* arsenic(III) selenide, freestanding sheet, +0.8% biaxial strain in its plane: r²SCAN (remark: doubtful: it relaxed to a cell whose proportions differ from the given one's by over 8%; without LO-TO splitting) highest-frequency Γ mode without LO–TO splitting 292 cm⁻¹
* TiGe$_3$O$_8$ (Immm, #71): PBE directional harmonic mean hole mass ⟨1/m$_h$*⟩⁻¹ 1.549 m_e
* CaCuH3 (Pm-3m): r²SCAN computed energy band gap 0.0 eV
* wurtzite aluminium arsenide (P6$_3$mc, #186): PBE ΔE$_f$ -0.5 eV per atom; vs experimental value: AlAs (F-43m): formation enthalpy = -27.8 kcal/mol, or -0.603 eV/atom (298 K)
* Hf$_2$CaSrO$_6$ (Fm-3m, #225): r²SCAN density ρ 6.994 g/cm3, average nearest-neighbor distance ⟨d$_{NN}$⟩ 2.220 Å, lattice constant a 8.201 Å, avg. NN distance at the Hf site (6 neighbors) 2.050 Å
* Bi$_4$YLaLi$_6$ (P2/m, #10): SevenNet-0+D3(BJ) (machine-learned potential) lowest q = 0 optical phonon frequency ν$_{opt}$ (minus sign if imaginary) 27.89 cm⁻¹
* WMoN2 (Pmm2), +3% biaxial strain in the (001) plane: PET-OMAD-S (machine-learned potential) E(ε) − E(0) 33.62 meV atom⁻¹, average in-plane stress (σ$_{xx}$ + σ$_{yy}$)/2 (tensile > 0) 17.98 GPa
* TiZrC$_2$ (Pmmn, #59): PBEsol average volume per atom 11 A^3/atom
* Sn$_2$CdO$_5$ (Cmcm, #63), -3% biaxial strain in the (001) plane: PBE computed min. direct gap 0.895 eV
* Mo$_2$NbW (P2/m, #10): SevenNet-l3i5 (machine-learned potential) ΔE$_f$ -0.1 eV per atom
* InBAlN$_3$ (P3m1, #156): PBEsol density ρ 5.130 g/cm3, average nearest-neighbor distance ⟨d$_{NN}$⟩ 1.765 Å, lattice constant a 3.078 Å, c lattice constant 15.36 Å, avg. NN distance at the B site (4 neighbors) 1.760 Å
* CdBeNCl (P3m1, #156), at 20 GPa: PBEsol change in cell volume -20.78 %